PET-OMat-S (machine-learned potential) gives rhombohedral Mo₃WZr₂ (space group No. 166) a K0 of 187 GPa.